Calculated properties

r2SCAN+rVV10 run on fluorinated m-HfO₂(001) with 7.6 bridging F/nm², surface Hf atom (bonded to 4 O, 2 F and H; 1.1 Å below the adsorbate-free surface's top heavy atom) beside intact adsorbed B2H6, 0.95 nm⁻² coverage (remark: one of several forms of this termination; the surface is metastable, as it has a lower form; at best metastable, as a reacted form is lower) finished: minimum Hf–O bond length = 1.94 Å, d_max(Hf–O) = 2.19 Å, minimum Hf–F bond length = 2.09 Å, d_max(Hf–F) = 2.14 Å, Hf-H bond distance = 2.26 Å